crystal; symmetry; method; ρ_calc [g/cm3]; decomposition energy (negative if stable) [meV per atom]; cohesive energy [eV/atom]; Fermi-level density of states [per eV per atom]
YTaC₂; R3̄m, #166; r2SCAN; 9.27; -13; 7.46; 0.14